DFT results

r2SCAN meta-GGA predicts that an unsupported nanowire of diameter 2.29 nm with its axis along [110], made of Ag (space group Fm-3m) (69 atoms per unit cell, T = 300 K, transport along the wire axis, projected onto atomic spheres) has a share of the ballistic conductance (on the undercoordinated atoms) of 37.0 %.
r2SCAN meta-GGA predicts that a free-standing 1.39 nm thick (111) film of TiAl (space group P4/mmm) (indices of the four-atom cell, 6 atomic layers, 300 K, current along [1-10], by projection on atomic spheres) (remark: a lower magnetic state may have been missed; magnetic here, unlike the bulk, perhaps spuriously) has a share of the ballistic conductance (layer 1 from the top, Al/Ti) of 13.8 %, a share of the ballistic conductance (layer 2 from the top, Al/Ti) of 18.3 % and a share of the ballistic conductance (layer 3 from the top, Al/Ti) of 17.9 %.
r2SCAN meta-GGA predicts that an unsupported nanowire of diameter 0.76 nm with its axis along [001], made of Ni2Si (space group Pnma) (30 atoms per unit cell, composition Ni20Si10, T = 300 K, transport along the wire axis, projected onto atomic spheres) (remark: magnetic here, unlike the bulk, perhaps spuriously) has a share of the ballistic conductance (on the undercoordinated atoms) of 80.0 %.
r2SCAN meta-GGA predicts that a free-standing 1.13 nm thick (112) film of NbAs (space group I41md) (10 atomic layers, unlike faces with the top one Nb-terminated, with 3.2 N atoms/nm² adsorbed in an ordered layer on the top face, 300 K, current along [1-10], by projection on atomic spheres) (remark: magnetic here, unlike the bulk, perhaps spuriously; functionals differ widely on its moments; very sensitive to the Fermi level) has a share of the ballistic conductance (on the adsorbed N) of 1.6 %, a share of the ballistic conductance (layer 1 from the top, Nb) of 19.3 %, a share of the ballistic conductance (layer 2 from the top, As) of 3.2 %, a share of the ballistic conductance (layer 3 from the top, Nb) of 16.5 %, a share of the ballistic conductance (layer 4 from the top, As) of 2.1 % and a share of the ballistic conductance (layer 5 from the top, Nb) of 11.9 %.
r2SCAN meta-GGA predicts that a free-standing 0.73 nm thick (100) film of PtAl (space group P213) (6 atomic layers, both faces Al/Pt-terminated and cut 0.92 Å above the next Al/Pt layer, with 4.2 H atoms/nm² adsorbed in an ordered layer on the top face, 300 K, current along the less conductive in-plane <100> axis, by projection on atomic spheres) has a share of the ballistic conductance (on the adsorbed H) of 0.7 %, a share of the ballistic conductance (layer 1 from the top, Al/Pt) of 14.6 %, a share of the ballistic conductance (layer 2 from the top, Al/Pt) of 18.1 %, a share of the ballistic conductance (layer 3 from the top, Al/Pt) of 14.6 %, a share of the ballistic conductance (layer 4 from the top, Al/Pt) of 15.2 % and a share of the ballistic conductance (layer 5 from the top, Al/Pt) of 19.1 %.
r2SCAN meta-GGA gives a free-standing 1.24 nm thick (111) film of TiSi2 (space group Fddd) (with a the shortest axis and c the longest, 20 atomic layers, both faces Si-terminated and cut 0.28 Å above the next Si layer, with 4.4 Cl atoms/nm² adsorbed in an ordered layer on the top face, 300 K, current along [1-10], by projection on atomic spheres) a share of the ballistic conductance (layer 12 from the top, Si) of 1.3 %, a share of the ballistic conductance (layer 13 from the top, Si) of 1.1 %, a share of the ballistic conductance (layer 14 from the top, Si) of 1.1 %, a share of the ballistic conductance (layer 15 from the top, Si) of 1.2 %, a share of the ballistic conductance (layer 16 from the top, Ti) of 13.8 % and a share of the ballistic conductance (layer 17 from the top, Ti) of 14.8 %.